formula & space group & system & observed & theory & modulus of rigidity [GPa] & elastic modulus (E) [GPa] \\
\hline
F1 Lu1 O3 Zr1 & #160 & - & - & r2SCAN & 81.4 & 215 \\
Hf1 S3 Sr2 & #194 & - & - & r2SCAN+rVV10 & 49 & 123 \\
Cd1 Co1 Li3 Mn1 Rb3 Se6 & #12 & - & - & r2SCAN+rVV10 & 17 & 41 \\
ZnMo2O7 & C2/c & - & - & r2SCAN & 54 & 135 \\
Au2 Se1 & #129 & - & - & r2SCAN+rVV10 & 13.3 & 35.4 \\
Ba1 P2 Se2 W2 & #25 & - & - & r2SCAN+rVV10 & 37 & 96 \\
Mo1 N2 V1 & #194 & spin-unpolarized & - & r2SCAN & 276 & 661 \\
N4 Si3 & #164 & - & N4 Si3 (amorphous): Young's modulus = 290 GPa (298 K); N4 Si3 (phase not stated): shear modulus = 126 GPa & r2SCAN & 79 & 190 \\
cristobalite-type BAsO$_4$ & #82 & - & - & r2SCAN & 47 & 111 \\
Co3 Cu1 Ga2 Ti2 & #132 & - & - & PBEsol & 79 & 207 \\
Ag1 Li1 N2 S2 Zr2 & #6 & - & - & r2SCAN & 44 & 112 \\
Al1 Ni1 O2 & #21 & - & - & r2SCAN+U & 35 & 95 \\
VRh & I41/amd & - & - & r2SCAN & 79 & 212 \\
Bi1 Pd6 Se2 & #107 & - & - & r2SCAN & 16 & 45 \\
F1 In1 O1 & #11 & - & - & r2SCAN+rVV10 & 47.3 & 127 \\
Mg7MnV6O14 & R-3 & - & - & r2SCAN+U & 117 & 287 \\
Fe1 Te2 Tl1 & #15 & - & - & r2SCAN+rVV10 & 8 & 22 \\
PtV4N3 & P63/mmc & - & - & r2SCAN & 129.3 & 333 \\
Cu3(AsO4)2 & P-1 & - & - & r2SCAN+U & 42 & 106 \\
O5 P1 V1 & #15 & - & - & r2SCAN & 56 & 147 \\
Ca2 Fe3 Ru1 Si4 & #1 & - & - & r2SCAN & 65 & 162 \\
As2S5 & Fdd2 & - & - & r2SCAN+rVV10 & 7 & 17 \\
Mn1 Ni2 Si5 Y2 & #72 & - & - & r2SCAN & 83 & 203 \\
Bi1 In1 & #216 & - & - & r2SCAN+rVV10 & 16 & 43 \\
O1 Pb1 Sr3 & #194 & - & - & r2SCAN & 25 & 60 \\
Fe3 Ga1 Ge2 Hf3 & #189 & - & - & r2SCAN & 76 & 194 \\
Ca3 Co3 Fe2 O12 & #142 & - & - & r2SCAN+U & 70 & 179 \\
Fe3TiO6 & P1 & - & - & r2SCAN+U & 78 & 207 \\
Al2 Cu2 Nb1 Sc1 & #122 & - & - & r2SCAN & 65 & 165 \\
NaGaH4 & Cmcm & - & - & r2SCAN & 9 & 22 \\
Al1 Ge1 Te1 & #166 & - & - & r2SCAN+rVV10 & 21 & 52 \\
TiNi3 & R-3m & - & - & r2SCAN & 102 & 264 \\